formula; space group; case; theory; remark; result
GeMnTa; P-62m; -; BLYP; -; "D(E) averaged from about 0.4 eV below to about 0.4 eV above E_F 0.701 states/eV per atom; spin polarisation near the Fermi level 12.76 %; highest spin moment of any atom 0.732 μB"
CoGe4Ni; Fmmm; Si-for-Ge substitution, 1 in 16; BEEF-vdW; doubtful: it includes the strain energy of another functional's geometry; substitution energy E_sub -0.19 eV
AlGe2Ni9; P4/mmm; neutral Al-on-Ge antisite defect, 48-atom cell, from the pure elements; r2SCAN meta-GGA; -; formation energy -0.69 eV
CaMoO5Si; C2/c; Al-for-Si substitution, 1 in 4; r2SCAN meta-GGA; -; substitution energy E_sub -0.16 eV